Calculated properties

W5Al4 in P-3m1 / PET-OMAD-S (machine-learned potential) / E_f: 0.16 eV per atom
L12 Rh3V / vdW-DF-C09 / E_f: -0.40 eV per atom
FeRh2Al3 in P4/mmm / SCAN (remark: doubtful: it includes the strain energy of another functional's geometry) / E_f: -0.98 eV per atom
Ir2Ti in I4_1/amd / SevenNet-l3i5 (machine-learned potential) / E_f: -0.74 eV per atom
RhCo6Pd in P-6m2 / optB86b-vdW (remark: doubtful: it includes the strain energy of another functional's geometry) / E_f: 0.03 eV per atom
CrTi3C4 in Cmmm / DFT-r2SCAN / E_f: -0.75 eV per atom
FeTaSb in P6_3mc / SevenNet-0 (machine-learned potential) / E_f: -0.09 eV per atom
CdSc2GeO5 in P3m1 / DFT (LDA) (remark: doubtful: it includes the strain energy of another functional's geometry) / E_f: -2.52 eV per atom
Sb3AsTe3 in R-3m / DFT (LDA) (remark: doubtful: it includes the strain energy of another functional's geometry) / E_f: -0.07 eV per atom
Ti2Sb2TeSe in Imm2 / DFT-PBEsol / E_f: -0.63 eV per atom
GaInPSb in Pmmm / DFT-PBEsol / E_f: 0.20 eV per atom
In2Na2S3Te in C2 / AM05 / E_f: -0.82 eV per atom